First-principles data

According to rVV10, a two-dimensional (2D) nanosheet of NbSnSeS<sub>3</sub> (Pm) (1L) has a DOS at the Fermi level of 0.447 states/eV per atom.
According to r2SCAN meta-GGA, the (001) surface of TiWO<sub>4</sub> (titanium tungsten oxide) (P-42<sub>1</sub>m) (11.6 Å thick film) has a DOS at the Fermi level of 0.466 states/eV per atom.
According to r2SCAN meta-GGA, a two-dimensional (2D) nanosheet of ZrTiSe<sub>4</sub> (zirconium titanium selenide) (P2/m) (3-layer) has a DOS at the Fermi level of 0.082 states/eV per atom.
According to RPBE, intermetallic TaMo (Cmmm) has a DOS at the Fermi level of 0.721 states/eV per atom.
At the LDA (VWN) level, a sheet of TaS2 (R-3m) (1 layer) shows a DOS at the Fermi level of 0.492 states/eV per atom.
At the DFT-LDA level, a thin (11-20)-oriented layer of MoN (molybdenum mononitride) (~7 Å thick, outermost Mo replaced by Nb) shows a DOS at the Fermi level of 0.555 states/eV per atom.
According to optB86b-vdW, a two-dimensional (2D) nanosheet of TiPS<sub>3</sub> (R-3) (2-layer) (remark: doubtful) has a DOS at the Fermi level of 0.534 states/eV per atom, an electron spin polarization in an energy window around E<sub>F</sub> of 24.19 % and a max. atomic spin moment m<sub>s</sub> of 0.547 Bohr magnetons.
According to GGA-PBE, the (111) surface of fluorite-type CoSi2 (Fm-3m) (12.4 Å film) has a DOS at the Fermi level of 0.585 states/eV per atom.